Computed values

Q: What does r²SCAN+rVV10 give for a bilayer of α-In2Se3-type Ga2S3 (fourfold side down) on α-In2Se3-type Ga2S3 (fourfold side up) in AcBbA CbBaC stacking (atomic planes listed from the bottom, A/B/C for anions and a/b/c for cations) (remark: not checked against measurements)?
A: The energy relative to AcBbA BaAcB stacking is 1.72 meV per unit cell, the interlayer separation measured between the facing planes of atoms is 3.177 Å, the interlayer shear mode of rigid layers is 15.6 cm-1 and the interlayer breathing mode of rigid layers is 27.5 cm-1.

Task: estimate the DFT (LDA) result for a bilayer of α-In2Se3-type Ga2Se3 (fourfold side down) on α-In2Se3-type Ga2Se3 (fourfold side up) in AcBbA CbBaC stacking (sites lettered from the bottom, anions in capitals) (remark: not checked against measurements).
Answer: energy relative to AcBbA BaAcB stacking -4.60 meV per unit cell, interlayer separation measured between the facing planes of atoms 3.054 Å, interlayer shear mode of rigid layers 13.9 cm-1 and interlayer breathing mode of rigid layers 21.8 cm-1

Q: What does rev-vdW-DF2 give for a bilayer of α-In2Se3 (fourfold side down) on α-In2Se3 (fourfold side up) in AcBbA AcCbA stacking (atomic planes listed from the bottom, A/B/C for anions and a/b/c for cations) (remark: not checked against measurements; sensitive to the choice of valence shells)?
A: The energy relative to AcBbA BaAcB stacking is 88.02 meV per unit cell and the interlayer separation measured between the facing planes of atoms is 3.823 Å.

Q: What does HSE06-D3(BJ) on r²SCAN+rVV10 geometries give for a bilayer of α-In2Se3-type In2S3 (fourfold side down) on α-In2Se3-type In2S3 (fourfold side up) in AcBbA AcCbA stacking (atomic planes listed from the bottom, A/B/C for anions and a/b/c for cations) (remark: not checked against measurements; a layer's own planes slip at some shifts, so it may keep its form only by symmetry; sensitive to the layer spacing, which this method didn't relax)?
A: The energy relative to AcBbA BaAcB stacking is 127.64 meV per unit cell.